Calculated properties

monoclinic Y2Ag2Te3Se (space group No. 8); r2SCAN+rVV10; cell volume per atom 28.0 Å3/atom
TaFe6Al5 (space group P2/m); DFT (r2SCAN); Bader partial charge averaged over Ta sites 0.81 e; Bader partial charge averaged over Fe sites -1.46 e; Bader partial charge averaged over Al sites 1.59 e